Relaxed structures from a DFT study of a C vacancy near the interface of SiO2 on the polar faces of 4H-SiC (model 3)

They can include metastable forms and reference structures, such as a clean host or a free molecule. Learned potentials proposed many of the starting structures, and made any amorphous part.

A periodic cell (C181H16O124Si238, charge +1, net moment 1 μB), relaxed in HSE06:
559
Lattice="10.6704 11.089 0 -11.524 11.089 0 -0.2774 0.1456 26.3739" pbc="T T T"
C 4.123 4.5 0.592
C 3.268 7.498 0.601
C 3.682 15.575 0.627
C 2.848 18.559 0.597
C 0.031 0.053 0.75
C 1.953 2.182 0.748
C -0.971 3.016 0.738
C 1.152 5.223 0.749
C -5.59 9.631 0.695
C 5.497 9.665 0.688
C -3.498 11.87 0.689
C 7.603 11.886 0.667
C -6.497 12.612 0.705
C 4.593 12.62 0.726
C -1.397 14.099 0.747
C -4.381 14.856 0.671
C 6.697 14.852 0.701
C -1.805 5.969 0.797
C -4.793 6.702 0.784
C 6.311 6.72 0.762
C 0.329 8.175 0.803
C -2.588 8.978 0.821
C 8.509 8.964 0.82
C -8.689 10.408 0.832
C 2.4 10.418 0.843
C -0.397 11.146 0.764
C 1.524 13.274 0.771
C 0.721 16.306 0.763
C -2.232 17.057 0.799
C -0.095 19.259 0.803
Si -7.812 13.842 1.229
Si 0.724 3.499 1.341
Si -2.255 4.244 1.33
Si 2.865 5.745 1.261
Si -6.092 7.931 1.32
Si 5.009 7.953 1.3
Si -6.912 10.879 1.283
Si 4.175 10.893 1.3
Si -1.76 12.352 1.29
Si 9.34 12.356 1.278
Si -4.789 13.117 1.311
Si 6.303 13.116 1.325
Si 3.279 13.839 1.264
Si -2.676 15.332 1.329
Si -5.673 16.074 1.293
Si 5.41 16.066 1.324
Si 2.433 16.822 1.282
Si -0.109 6.457 1.373
Si -3.075 7.203 1.356
Si 2.022 8.666 1.385
Si -0.873 9.447 1.416
Si -3.926 10.176 1.38
Si 7.176 10.186 1.356
Si 0.294 14.586 1.358
Si -0.536 17.544 1.378
Si -3.498 18.29 1.364
Si 1.602 19.743 1.375
Si -1.3 20.533 1.412
Si -9.902 11.631 1.621
Si 1.189 11.636 1.636
C 0.744 3.498 3.233
C -2.247 4.237 3.224
C 2.884 5.731 3.174
C -3.085 7.215 3.24
C -6.093 7.937 3.214
C 5.008 7.945 3.198
C 7.167 10.162 3.235
C -6.931 10.885 3.201
C 4.162 10.889 3.211
C -1.8 12.364 3.213
C 9.299 12.365 3.203
C -4.799 13.111 3.203
C 6.298 13.108 3.212
C 3.29 13.848 3.187
C -7.804 13.851 3.16
C 0.315 14.587 3.248
C -2.672 15.325 3.224
C -5.665 16.069 3.188
C 5.425 16.066 3.212
C 2.454 16.816 3.193
C -3.51 18.301 3.244
C -0.101 6.459 3.256
C 2.036 8.669 3.269
C -0.925 9.426 3.292
C -3.935 10.159 3.252
C -0.528 17.547 3.262
C 1.612 19.753 3.265
C -1.349 20.514 3.29
C -9.912 11.631 3.412
C 1.183 11.633 3.426
Si 2.458 4.001 3.821
Si -3.526 5.474 3.844
Si 4.584 6.216 3.821
Si 6.723 8.433 3.845
Si -5.226 11.387 3.849
Si 5.873 11.383 3.85
Si -3.089 13.598 3.842
Si 8.01 13.597 3.841
Si -6.09 14.345 3.814
Si 5.005 14.341 3.831
Si 2.027 15.089 3.842
Si -3.95 16.561 3.839
Si 4.152 17.301 3.844
Si 0.309 1.791 3.903
Si -0.536 4.735 3.86
Si 1.608 6.943 3.866
Si -1.376 7.696 3.881
Si -4.378 8.43 3.857
Si -7.357 9.168 3.867
Si 3.74 9.169 3.863
Si -2.222 10.651 3.88
Si 8.877 10.652 3.873
Si -8.181 12.136 3.88
Si 2.912 12.136 3.899
Si -0.122 12.882 3.917
Si -0.964 15.825 3.87
Si 1.181 18.032 3.876
Si -1.801 18.785 3.884
Si 0.34 20.973 3.945
Si 0.762 9.887 3.95
C 2.462 3.998 5.726
C -3.521 5.473 5.741
C 4.589 6.216 5.72
C 6.724 8.429 5.739
C -5.225 11.384 5.747
C 5.873 11.38 5.745
C -3.091 13.6 5.744
C 8.009 13.6 5.74
C -6.083 14.345 5.718
C 5.014 14.342 5.73
C 2.033 15.088 5.745
C -3.946 16.563 5.735
C 4.158 17.304 5.74
C 0.319 1.784 5.784
C -0.526 4.738 5.755
C 1.61 6.95 5.758
C -1.381 7.695 5.771
C -4.378 8.426 5.751
C -7.359 9.173 5.763
C 3.739 9.171 5.758
C 0.756 9.902 5.821
C -2.231 10.646 5.773
C 8.867 10.647 5.768
C -8.196 12.132 5.769
C 2.901 12.131 5.784
C -0.11 12.875 5.797
C -0.955 15.827 5.765
C 1.183 18.039 5.77
C -1.805 18.784 5.776
C 0.334 20.989 5.821
Si -5.656 16.073 6.339
Si 0.758 3.509 6.373
Si -2.233 4.241 6.358
Si 2.889 5.719 6.357
Si -0.098 6.465 6.377
Si -3.091 7.199 6.37
Si -6.085 7.935 6.376
Si 5.02 7.935 6.358
Si 2.037 8.67 6.398
Si -0.956 9.414 6.413
Si -3.943 10.148 6.374
Si 7.156 10.147 6.37
Si -6.926 10.894 6.385
Si 4.172 10.89 6.386
Si -9.913 11.641 6.401
Si 1.182 11.64 6.409
Si -1.814 12.372 6.389
Si 9.286 12.373 6.383
Si -4.803 13.112 6.354
Si 6.296 13.109 6.352
Si -7.784 13.859 6.358
Si 3.313 13.86 6.375
Si 0.329 14.602 6.391
Si -2.664 15.33 6.362
Si 5.438 16.07 6.354
Si 2.459 16.808 6.381
Si -0.523 17.553 6.391
Si -3.517 18.288 6.366
Si 1.614 19.757 6.412
Si -1.381 20.503 6.411
C -2.222 4.245 8.243
C 5.021 7.931 8.246
C -4.806 13.11 8.244
C 6.295 13.105 8.236
C -7.791 13.855 8.242
C -2.656 15.334 8.249
C -5.655 16.075 8.227
C 5.438 16.071 8.242
C 0.764 3.506 8.263
C 2.887 5.723 8.252
C -0.092 6.477 8.267
C -3.082 7.201 8.255
C -6.087 7.933 8.266
C 2.031 8.677 8.284
C -0.952 9.417 8.306
C -3.942 10.14 8.265
C 7.158 10.137 8.261
C -6.934 10.893 8.271
C 4.164 10.885 8.272
C -9.916 11.643 8.301
C 1.178 11.64 8.305
C -1.81 12.367 8.266
C 9.292 12.369 8.262
C 3.307 13.858 8.257
C 0.334 14.6 8.281
C 2.457 16.81 8.271
C -0.516 17.562 8.282
C -3.511 18.288 8.255
C 1.61 19.763 8.303
C -1.377 20.507 8.303
Si -3.938 3.75 8.837
Si -4.373 14.845 8.846
Si 2.043 2.282 8.914
Si -0.945 3.002 8.876
Si 4.167 4.479 8.852
Si 1.172 5.233 8.872
Si -1.796 5.977 8.878
Si -4.788 6.71 8.868
Si 6.308 6.707 8.867
Si 3.315 7.454 8.874
Si 0.331 8.193 8.937
Si -2.654 8.914 8.921
Si 5.447 9.65 8.886
Si -5.654 9.657 8.888
Si -8.638 10.4 8.919
Si 2.457 10.398 8.917
Si -0.536 11.144 8.932
Si 10.565 11.144 8.928
Si -3.518 11.871 8.867
Si 7.583 11.869 8.858
Si -6.523 12.626 8.877
Si 4.578 12.621 8.873
Si 1.614 13.369 8.922
Si -1.378 14.089 8.878
Si 3.727 15.575 8.889
Si 0.755 16.325 8.915
Si -2.222 17.065 8.88
Si 2.881 18.524 8.924
Si -0.095 19.282 8.945
Si -3.078 20.001 8.916
C -3.928 3.752 10.703
C -4.776 6.714 10.745
C -3.527 11.861 10.741
C 7.578 11.856 10.729
C -4.378 14.855 10.724
C -7.36 15.566 10.744
C -0.112 0.064 10.839
C -0.934 2.995 10.764
C 1.164 5.237 10.769
C -1.771 5.982 10.768
C 3.31 7.464 10.773
C -2.64 8.903 10.835
C 5.442 9.633 10.781
C -5.658 9.653 10.775
C -8.641 10.407 10.816
C 2.453 10.395 10.818
C -0.543 11.151 10.844
C -6.54 12.632 10.77
C 4.568 12.616 10.757
C -9.476 13.382 10.835
C 1.618 13.373 10.83
C -1.38 14.079 10.758
C 3.721 15.574 10.782
C 0.75 16.327 10.814
C -2.203 17.069 10.764
C -5.211 17.797 10.758
C 2.873 18.519 10.833
C -3.067 19.989 10.83
C 0.342 8.204 10.865
C -0.088 19.297 10.865
Si -2.209 4.246 11.312
Si -5.221 4.983 11.3
Si 2.887 5.725 11.255
Si -4.809 13.114 11.288
Si 6.296 13.106 11.277
Si -2.646 15.336 11.306
Si -5.67 16.086 11.34
Si 0.755 3.525 11.416
Si -0.075 6.474 11.449
Si -3.071 7.156 11.43
Si -6.073 7.917 11.388
Si 5.016 7.898 11.399
Si -3.945 10.137 11.385
Si 7.157 10.136 11.373
Si -6.928 10.896 11.399
Si 4.17 10.883 11.388
Si -9.917 11.648 11.436
Si 1.179 11.644 11.435
Si -1.86 12.38 11.426
Si 9.242 12.381 11.417
Si 0.311 14.602 11.409
Si -3.496 18.243 11.426
Si -9.045 8.694 11.489
Si 2.053 8.682 11.485
Si -0.946 9.434 11.509
Si -7.772 13.883 11.475
Si 3.335 13.865 11.467
Si 2.447 16.788 11.474
Si -0.51 17.566 11.461
Si -1.373 20.524 11.507
C -2.177 4.257 13.14
C -5.237 4.989 13.114
C -4.815 13.091 13.1
C 6.289 13.083 13.088
C -2.629 15.347 13.129
C 7.138 10.108 13.243
C -5.737 16.089 13.191
C 0.746 3.558 13.324
C 4.992 7.84 13.301
C -6.065 7.884 13.26
C -3.955 10.109 13.259
C -6.909 10.903 13.29
C 4.188 10.875 13.273
C -9.919 11.686 13.322
C 1.185 11.667 13.318
C 9.185 12.399 13.337
C 0.278 14.606 13.289
C -3.5 18.19 13.349
C -0.026 6.466 13.378
C -3.058 7.102 13.356
C -9.011 8.724 13.422
C 2.106 8.671 13.446
C -1.915 12.389 13.354
C 3.37 13.871 13.444
C 2.439 16.765 13.432
C -0.487 17.579 13.381
C -0.932 9.453 13.471
C -7.741 13.923 13.499
C -1.371 20.551 13.467
Si 0.239 1.797 13.838
Si -4.351 8.349 13.836
Si 6.747 8.353 13.813
Si -5.192 11.422 13.783
Si 5.896 11.419 13.762
Si -0.186 12.882 13.84
Si -3.239 13.743 13.85
Si -2.816 2.655 13.851
Si -0.583 4.762 13.912
Si -3.56 5.264 13.874
Si -8.177 12.124 13.937
Si 2.935 12.115 13.913
Si -5.87 14.379 13.924
Si 5.222 14.392 13.878
Si -1.012 15.853 13.886
Si -3.988 16.358 13.888
Si 4.207 17.229 13.858
Si -1.376 7.682 14.008
Si -7.238 9.165 13.963
Si 3.862 9.166 13.976
Si -2.315 10.654 13.99
Si 8.779 10.665 13.987
Si 1.961 15.004 14.036
Si 1.228 18.088 14.036
Si -1.809 18.774 14.005
Si 4.702 6.151 14.15
Si -10.291 9.987 14.055
Si 0.808 9.989 14.074
Si 2.366 3.871 14.195
O 2.833 5.642 14.175
Si 1.582 7.023 14.156
C -3.933 3.728 15.093
C -4.348 14.819 15.113
O 0.039 1.837 15.444
O 6.743 8.273 15.432
O 6.01 11.615 15.379
O -5.038 11.65 15.395
O -0.331 12.953 15.449
O -0.825 4.862 15.547
O -6.237 5.931 15.465
H -1.391 7.638 15.486
O -4.383 8.239 15.458
O 3 11.937 15.533
O -1.324 15.925 15.512
H -1.839 18.746 15.486
O -6.853 9.145 15.589
O 4.24 9.125 15.603
O -2.619 10.641 15.621
O 8.455 10.69 15.618
O -8.146 11.952 15.559
O -10.088 10.217 15.698
O 1.023 10.255 15.708
O 1.621 14.725 15.664
O 1.356 18.293 15.669
O 2.005 3.535 15.772
O 1.49 7.324 15.753
H -3.934 3.72 16.178
H -4.31 14.794 16.195
Si 7.109 11.101 16.444
Si -5.535 8.732 16.484
Si 5.59 8.739 16.465
Si -3.954 11.076 16.452
Si 0.586 13.742 16.514
Si 0.919 2.559 16.575
Si -9.151 11.221 16.598
Si 1.978 11.269 16.591
Si 4.767 6.021 16.707
Si -0.552 4.86 17.145
O 3.217 5.939 17.099
Si -1.008 15.983 17.097
Si 4.291 17.123 17.062
Si 1.85 6.746 17.232
Si 1.447 17.85 17.226
O -4.78 9.933 17.267
O 6.322 9.93 17.273
O 1.282 12.545 17.329
O 5.304 7.424 17.352
O 7.452 12.3 17.443
O -9.919 12.44 17.366
O -0.109 3.35 17.532
O -5.874 7.519 17.492
O -3.53 12.239 17.464
O -0.426 14.526 17.498
O -6.095 15.853 17.485
O 0.172 16.965 17.484
O 2.758 16.961 17.477
O 0.726 5.697 17.592
O -8.368 10.515 17.8
O 2.738 10.537 17.797
O 5.091 15.934 17.78
O -1.715 5.542 18.034
O -2.193 16.606 18.011
O 1.414 18.938 18.418
O 1.906 7.755 18.484
O -4.532 14.268 18.806
Si -3.904 12.786 18.916
Si 7.175 12.753 18.949
O 6.645 14.278 19.013
Si -5.847 15.196 18.957
Si 5.33 15.204 19.201
O -0.537 7.662 19.408
Si -8.514 10.55 19.414
Si 2.626 10.539 19.413
Si -1.888 17.383 19.433
O -0.995 18.751 19.421
Si -1.46 6.316 19.463
O -7.085 14.284 19.475
O 4.077 14.283 19.646
Si 0.958 8.21 19.739
O -4.96 11.802 19.658
O 6.082 11.793 19.672
O 8.578 12.62 19.742
Si 0.504 19.313 19.72
O -9.928 9.836 19.83
O 1.21 9.817 19.808
O -2.542 12.823 19.787
O 3.88 9.625 19.896
O -7.26 9.653 19.917
O -2.915 6.774 19.957
O 2.675 12.036 20.044
O -8.469 12.062 20.009
O -5.574 16.373 20.023
O -3.336 17.805 19.99
O -5.072 5.263 20.3
O -1.102 16.278 20.333
O -0.735 5.234 20.433
O -5.211 7.921 20.504
O 5.887 7.86 20.552
Si -7.68 13.327 20.658
Si -4.768 17.596 20.696
Si -4.306 6.61 20.754
Si 3.436 13.284 20.761
Si -6.313 8.98 21.038
Si 4.801 8.952 21.047
O 1.358 7.649 21.208
O 0.961 18.717 21.167
Si -5.246 11.748 21.263
Si 5.86 11.714 21.287
Si 8.668 12.694 21.349
Si -2.49 12.859 21.397
O -6.498 12.71 21.575
O -8.585 14.223 21.646
O -5.523 10.224 21.732
O 5.613 10.182 21.737
O 4.606 12.644 21.68
O 2.491 14.147 21.738
O -1.511 3.063 21.758
Si -0.727 4.455 21.848
Si -1.156 15.641 21.815
O 7.189 12.358 21.946
O -2.111 14.344 21.86
O -7.268 8.161 22.041
O 9.66 11.594 21.972
O -1.434 11.811 22.015
O -3.944 12.401 21.966
O 2.845 5.758 22.099
O 3.807 8.203 22.063
O 2.409 16.796 22.086
O -4.47 17.208 22.249
O -3.948 6.428 22.321
Si 2.484 7.322 22.324
Si 2.074 18.37 22.294
O 0.741 4.219 22.442
O 0.28 15.283 22.425
Si 2.345 4.301 22.588
Si 1.881 15.358 22.613
O -1.863 16.748 22.74
O -1.541 5.345 22.895
O -2.378 9.709 23.287
O -2.673 20.567 23.283
Si -2.874 6.015 23.442
Si 9.5 10.954 23.439
Si -3.323 16.967 23.36
Si -1.622 11.13 23.462
O 2.013 7.636 23.876
O 1.63 18.659 23.862
O -11.234 11.051 24.12
O -0.152 11.086 24.129
O 2.779 4.189 24.161
O -2.33 7.318 24.21
O 2.267 15.273 24.198
O -3.151 18.241 24.308
Si -2.999 8.745 24.427
O 8.523 11.76 24.426
O -3.631 15.779 24.391
Si -3.499 19.78 24.43
O 6.424 8.79 24.491
O -2.52 12.002 24.479
O -3.536 5.104 24.572
O -4.596 8.546 24.575
O -6.182 15.363 24.597
O -7.093 9.049 24.7
O 3.927 9.166 24.715
O -5.089 11.011 24.673
O 5.837 11.252 24.719
O -4.586 13.431 24.714
O 6.913 13.617 24.67
O 4.802 15.066 24.665
O 4.06 6.453 24.771
O 3.676 17.437 24.78
Si 3.939 4.864 25.096
Si -7.899 7.681 25.061
Si 3.156 7.775 25.071
Si 3.478 15.857 25.127
Si -5.676 9.607 25.22
Si 5.338 9.775 25.204
Si -3.96 12.055 25.214
Si 7.15 12.118 25.186
Si -4.75 14.939 25.185
Si 6.312 14.985 25.227
Si -10.706 11.488 25.57
Si 0.383 11.502 25.584
O 1.357 1.969 25.723
O 0.934 13.067 25.745
O -2.531 9.415 25.814
O -9.357 10.557 25.799
O 1.726 10.564 25.811
O -2.936 20.386 25.807
H -1.218 3.188 26.015
H 0.815 5.361 26.026
H 6.06 6.876 26.041
H -6.76 12.737 25.982
H 4.314 12.751 26.003
H -1.636 14.269 26.024
H 0.392 16.44 26.039
H -2.052 6.134 26.082
H -5.051 6.841 26.065
H 0.052 8.335 26.081
H -2.486 17.22 26.082
H -0.375 19.416 26.08
